First-principles data

1. gaseous RuOI2, name: diiodooxoruthenium: ωB97X-D3(BJ) (remark: a ground state's spin is unsure) zero point energy (ZPE) 0.122 eV
2. gaseous Ru(CO)4(OH2)⁺, doublet, cation of: aquatetracarbonylruthenium: ωB97X-D3(BJ) zero point energy (ZPE) 1.585 eV
3. gaseous SrCp⁻, singlet, anion of: (cyclopentadienyl)strontium: ωB97X-D3(BJ) zero point energy (ZPE) 2.255 eV
4. gaseous Zn(EtCp)⁺, singlet, cation of: (ethylcyclopentadienyl)zinc: ωB97X-D3(BJ) zero point energy (ZPE) 3.838 eV